Computed values

r²SCAN+rVV10 with HSE06 band edges predicts that CdBr2 (0001) [4H polytype]/Sr2NI (0001) has a barrier height for holes going from the film to the substrate of -1.81 eV and a barrier height for electrons going from the substrate to the film of -0.725 eV.

r²SCAN+rVV10 predicts that a MgO (100)/Cs2Se3 (010) stack has an interfacial work of separation of 0.335 J/m2, a d_min (film–substrate) of 3.05 angstrom and an interfacial dipole energy of 1.19 eV.

HSE06 with spin–orbit coupling predicts that the Zn0.6875Cd0.3125Se/Zn0.5625Cd0.1875Mg0.25S0.4375Se0.125Te0.4375 heterojunction, (001) orientation, at the in-plane lattice constant of Zn0.75Cd0.25Se has a barrier height for electrons going from the first layer to the second layer of 0.437 eV, a barrier height for holes going from the first layer to the second layer of -0.334 eV, a theoretical band gap of the first layer of 1.91 eV and a theoretical band gap of the second layer of 2.01 eV.

r²SCAN+rVV10 predicts that an AlB2-type YSi2 (10-11)/TaON (100) stack (remark: this method failed a lab check: work of separation) has an interfacial work of separation of 1.14 J/m2.

r²SCAN+rVV10 predicts that Pnma MoO3(100) on Fm-3m SrS(100) has an interfacial work of separation of 0.448 J/m2, a d_min (film–substrate) of 2.58 angstrom and an interfacial dipole energy of 2.06 eV.

HSE06 with r²SCAN's spin-orbit shift gives the 2D heterostructure Ca(OH)2/InSe a theoretical band gap of the bottom layer of 2.39 eV and a theoretical band gap of the top layer of 5.13 eV.

r²SCAN+rVV10 gives an Au (111)/Ba3GeO (010) stack a d_min (film–substrate) of 3.12 angstrom and an interfacial dipole energy of 3.05 eV.

r²SCAN+rVV10 predicts that Pnnm CaBr2(100) on P212121 BaSiO3(001), fit 2 has an interfacial work of separation of 0.244 J/m2, a d_min (film–substrate) of 2.17 angstrom and an interfacial dipole energy of 1.43 eV.

r²SCAN with HSE06 band edges predicts that Bi3Ir on a ZrO2 substrate (remark: a learned potential made the glass; doubtful) has a p-type Schottky barrier height of 3.59 eV.

r2SCAN gives Nb4Sn3 (I-43d, No. 220) a crystal density of 8.50 g/cm3, an energy above the convex hull of competing phases of 161 meV atom⁻¹, a cohesive energy E_c of 5.10 eV/atom and a DOS(E_F) of 0.84 per eV per atom.

r²SCAN with HSE06 band edges predicts that Mn on a HfO2 substrate (remark: a learned potential made the glass; doubtful) has a p-type Schottky barrier height of 3.83 eV.

r²SCAN+rVV10 with HSE06 band edges gives the 2D heterostructure LaOCl/SiH a barrier height for electrons going from the bottom layer to the top layer of 0.490 eV.

r²SCAN+rVV10 with HSE06 band edges gives Bi2O3 (11-1) with a Nb3B4 (101) overlayer (remark: this method failed a lab check: a barrier's change between two metals on one substrate) an n-type Schottky barrier height of 0.754 eV and a p-type Schottky barrier height of 2.31 eV.

DD-RSH-CAM predicts that Ca6N3ClF2 (P-3m1) has a theoretical difference between the lowest direct and fundamental band gaps (E_dir − E_g) in DD-RSH-CAM of 0.00 eV.

r²SCAN+rVV10 predicts that a K3OI (110)/Mg3Nb6O11 (11-20) stack has an interfacial work of separation of 1.55 J/m2, a d_min (film–substrate) of 1.87 angstrom and an interfacial dipole energy of -4.23 eV.

r²SCAN+rVV10 gives a HoRh (110)/InGaZnO4 (11-20) stack (remark: this method failed a lab check: work of separation) an interfacial work of separation of 2.74 J/m2.